## the gas-phase dissociation BMeCl⁻ → BMe + Cl⁻
ωB97M-V//ωB97X-D3(BJ) results
remark: not checked against measurements
dissociation energy at 0 K: 1.09 eV

## the gas-phase dissociation SH(OEt)⁻ → S(OEt)⁻ + H
ωB97M-V//ωB97X-D3(BJ) results
remark: not checked against measurements
dissociation energy at 0 K: 1.82 eV

## the gas-phase dissociation Ga(allyl)⁻ (rearranged) → Ga⁻ + allyl
ωB97M-V//ωB97X-D3(BJ) results
remark: not checked against measurements; an atom's spin-orbit lowering may be too small; more diffuse functions might bind the anion more; the ion is at best metastable
dissociation energy at 0 K: 2.01 eV

## the gas-phase dissociation MoO2ClBr⁺ → MoO2Br⁺ + Cl
ωB97M-V//ωB97X-D3(BJ) results
remark: not checked against measurements
dissociation energy at 0 K: 2.30 eV

## gas-phase dissociation C2Cl4⁺ → CCl2⁺ + CCl2, parent molecule: tetrachloroethylene
ωB97M-V//ωB97X-D3(BJ) results
remark: not checked against measurements
dissociation energy at 0 K: 4.95 eV

## Cl atom loss from the rearranged gas-phase CFClBr₂⁺ ion to give CFBr₂⁺
ωB97M-V//ωB97X-D3(BJ) results
remark: not checked against measurements
dissociation energy at 0 K: 0.81 eV

## gas-phase dissociation AcOtBu⁻ (in loosely held pieces) → OtBu + CH3CO⁻, parent molecule: tert-butyl acetate
ωB97M-V//ωB97X-D3(BJ) results
remark: not checked against measurements; the ion is at best metastable
dissociation energy at 0 K: 3.58 eV

## gas-phase dissociation SiCl2(NMe3)⁺ → SiCl(NMe3)⁺ + Cl
ωB97M-V//ωB97X-D3(BJ) results
remark: not checked against measurements
dissociation energy at 0 K: 2.82 eV

## dissociation of BI⁻ into B and I⁻ in the gas phase
ωB97M-V//ωB97X-D3(BJ) results
remark: not checked against measurements
dissociation energy at 0 K: 0.98 eV

## the gas-phase dissociation InMe(iPr)⁺ → InMe⁺ + iPr
ωB97M-V//ωB97X-D3(BJ) results
remark: not checked against measurements
dissociation energy at 0 K: 2.41 eV

## gas-phase reaction ReOF₂⁻ → ReF₂⁻ + O
ωB97M-V//ωB97X-D3(BJ) results
remark: not checked against measurements; a ground state's spin is unsure
dissociation energy at 0 K: 6.35 eV

## gas-phase dissociation Ir(EtCp)(CO)⁻ → Ir(CO) + EtCp⁻
ωB97M-V//ωB97X-D3(BJ) results
remark: not checked against measurements
dissociation energy at 0 K: 3.06 eV

## gas-phase reaction MoHF⁻ → MoF⁻ + H
ωB97M-V//ωB97X-D3(BJ) results
remark: not checked against measurements; a ground state's spin is unsure
dissociation energy at 0 K: 2.93 eV

## gas-phase dissociation FeCp⁺ → Fe⁺ + Cp
ωB97M-V//ωB97X-D3(BJ) results
remark: not checked against measurements; a ground state's spin is unsure
dissociation energy at 0 K: 3.92 eV

## gas-phase dissociation H2SO4⁻ (in loosely held pieces) → SO2(OH) + OH⁻, parent molecule: sulfuric acid
ωB97M-V//ωB97X-D3(BJ) results
remark: not checked against measurements
dissociation energy at 0 K: 3.96 eV

## SnH₃(NCO)⁻(g) → SnH₃(g) + NCO⁻(g)
ωB97M-V//ωB97X-D3(BJ) results
remark: not checked against measurements
dissociation energy at 0 K: 0.91 eV